Q: What does DFT-HSE06 give for a neutral S vacancy defect (VS) in HfSnSSe3 in P3m1 (supercell of 24 atoms) (remark: doubtful: the moment doesn't fit the electron count, so bands are partly filled on this k-mesh)?
A: The calculated HOMO-LUMO gap is 0.000 eV, the total spin moment ms of the cell is 1.5 Bohr magnetons and the maximum atom-resolved spin moment is 0.185 Bohr magnetons.

Q: What does WC give for a neutral In-on-Sb antisite (site 2 of 5) in In3Al3AsSb5 in Pm (24-atom cell)?
A: The calculated HOMO-LUMO gap is 0.000 eV.

Task: estimate the PW91 result for a neutral P vacancy defect (VP) (site 3 of 3) in ordered InP0.6Sb0.4 in Cm (supercell of 30 atoms).
Answer: calculated HOMO-LUMO gap 0.000 eV

Q: What does PBE+D3(BJ) give for a neutral Se-on-Bi antisite (SeBi) (site 3 of 3) in nevskite (BiSe) (supercell of 36 atoms)?
A: The calculated HOMO-LUMO gap is 0.000 eV and the calculated largest eigenvalue gap in the neighborhood of the Fermi level is 0.206 eV.

Task: estimate the GFN1-xTB (tight binding) result for Sc on the Mo site (ScMo) (site 3 of 3) in WMo3S7Te in P3m1 (1 out of 9).
Answer: calculated HOMO-LUMO gap 0.000 eV

Q: What does r2SCAN+D3(BJ) give for Sc on the Hf site (ScHf) (site 3 of 3) in Hf3S5Se in P3m1 (1 out of 12)?
A: The calculated HOMO-LUMO gap is 0.000 eV.

Task: estimate the DFT-PBEsol result for P substituting for Te (site 1 of 2) in Cu2CdGeTe4 in C2 (under +0.75% of biaxial strain in the (110) plane, 1 in 20).
Answer: calculated HOMO-LUMO gap 0.000 eV

Q: What does HSE06@PBE give for Se on the Te site (SeTe) (site 3 of 3) in BiTe in P-3m1 (16.7% Se substitution)?
A: The calculated HOMO-LUMO gap is 0.180 eV.